DFT results

With PW6B95-D3(BJ)//ωB97X-D3(BJ), we obtain for the reactant complex for MoOF4 + cyclo[NHSiH2NHSiH2] → MoO(NHSiH2NHSiH2F)F3 in the gas phase (singlet; second reactant: a molecular model of a silazane ring of two Si; surface modeled: silicon nitride) (remark: not checked against measurements; a structure keeps a stray imaginary mode) an enthalpy at 298 K relative to the separated reactants of -77.7 kJ/mol.
Calculations on the reactant complex of the gas-phase abstraction NbF5 + H → NbF4 + HF (doublet) with ωB97M-V//ωB97X-D3(BJ) (remark: not checked against measurements) yield an enthalpy at 298 K relative to the separated reactants of 1.2 kJ/mol.